Q: What does LDA+SOC give for orthorhombic Sr3SSe2 (Immm, orthorhombic) (remark: doubtful: it includes the strain energy of another functional's geometry)?
A: The energy of formation is -2.17 eV per atom.

Q: What does PET-MAD-S 1.6 (machine-learned potential) give for Ti4Ga3 (P6/mmm)?
A: The energy of formation is -0.44 eV per atom.